DFT results

Task: estimate the DFT-r2SCAN result for Sc2CrMoN5 [P3m1].
Answer: site magnetic moment (max.) 2.32 Bohr magnetons and energy of the lowest non-ferromagnetic order relative to the ferromagnetic state -126 meV per magnetic atom

Task: estimate the r²SCAN+U result for NiPd2O3 [P1].
Answer: site magnetic moment (max.) 1.63 Bohr magnetons, Js 0.12 T, Fermi-level spin polarization magnitude 2 % and energy of the lowest non-ferromagnetic order relative to the ferromagnetic state -10 meV per magnetic atom

Task: estimate the DFT-r2SCAN result for VFe [Pm-3m].
Answer: site magnetic moment (max.) 2.47 Bohr magnetons, Js 0.38 T and Fermi-level spin polarization magnitude 33 %
When it is measured, the ordered moment is 1.14 μB (CsCl type, ordered, for Fe, approximate, derived from sublattice moments of 80% ordered sample) and the saturation moment per atom is 0.49 μB (CuZn type, 0 K, ordered state).

Task: estimate the DFT (LDA) result for Sc3Co2Pd4Sn3 [I4/mmm].
Answer: site magnetic moment (max.) 0.75 Bohr magnetons, Js 0.00 T, Fermi-level spin polarization magnitude 0.00 % and energy of the lowest non-ferromagnetic order relative to the ferromagnetic state -5 meV per magnetic atom

Q: What does r²SCAN+U give for Na2Li4Co2O5 [Pmn21]?
A: The site magnetic moment (max.) is 2.44 Bohr magnetons, the Js is 0.00 T and the energy of the lowest non-ferromagnetic order relative to the ferromagnetic state is -32 meV per magnetic atom.

Q: What does r²SCAN+U give for InWO4 [Cmmm] (remark: the magnetic order is undecided)?
A: The site magnetic moment (max.) is 0.45 Bohr magnetons, the Js is 0.16 T and the energy of the lowest non-ferromagnetic order relative to the ferromagnetic state is 0.0 meV per magnetic atom.

Q: What does DFT-r2SCAN give for ScNb3Fe3CoAl16 [P4mm] (remark: the magnetic order is undecided)?
A: The site magnetic moment (max.) is 2.23 Bohr magnetons, the Js is 0.17 T and the Fermi-level spin polarization magnitude is 36 %.

Task: estimate the r²SCAN+U result for GaV2O4 [C2/c].
Answer: site magnetic moment (max.) 1.99 Bohr magnetons, Js 0.00 T and energy of the lowest non-ferromagnetic order relative to the ferromagnetic state -135 meV per magnetic atom